Li5Mn3Ti2O10 (P-1)
functional: r2SCAN+U
E$_{form}$: -2.51 eV atom⁻¹

triclinic AlRaSi$_5$O$_2$N$_7$ (P1)
functional: r2SCAN
E$_{form}$: -1.77 eV atom⁻¹

CoNbTe2 (P21/c)
functional: r2SCAN+rVV10
E$_{form}$: -0.37 eV atom⁻¹

MgHfF6 (Fm-3m)
functional: r2SCAN
E$_{form}$: -4.00 eV atom⁻¹

cubic LaCa$_6$Na (Fm$\bar{3}$m), spin polarisation off
functional: r2SCAN
E$_{form}$: 0.10 eV atom⁻¹

orthorhombic LiRbP$_2$O$_6$ (Fdd2)
functional: r2SCAN
E$_{form}$: -2.46 eV atom⁻¹

tetragonal Cu$_2$TeS (P$\bar{4}$m2)
functional: r2SCAN
E$_{form}$: -0.19 eV atom⁻¹

SnVO4 (I41md)
functional: r2SCAN+U
E$_{form}$: -2.18 eV atom⁻¹

tetragonal Al$_4$GaFe$_5$ (P4/mmm), spin polarisation off
functional: r2SCAN
E$_{form}$: -0.01 eV atom⁻¹

cubic Co$_4$Cu$_3$CaO$_{12}$ (Im$\bar{3}$)
functional: r2SCAN
E$_{form}$: -1.27 eV atom⁻¹

orthorhombic RbTe$_4$ (Pbcm)
functional: r2SCAN+rVV10
E$_{form}$: -0.40 eV atom⁻¹

tetragonal Ni$_2$KS$_2$ (I4/mmm), spin polarisation off
functional: r2SCAN
E$_{form}$: -0.70 eV atom⁻¹

orthorhombic ZnMg$_3$S$_4$ (Pmn2$_1$)
functional: r2SCAN+rVV10
E$_{form}$: -1.47 eV atom⁻¹

Y2Ir2Ge (C2/c)
functional: r2SCAN
E$_{form}$: -0.95 eV atom⁻¹

monoclinic ScBiSe$_3$ (P2$_1$/m)
functional: rev-vdW-DF2
E$_{form}$: -1.03 eV atom⁻¹

Cu3Au-type Zn$_3$Mn
functional: r2SCAN
E$_{form}$: -0.10 eV atom⁻¹